Simulation summary

orthorhombic SnCoCuS$_{4}$ [Imma]; LDA; calculated band gap: 0.18 eV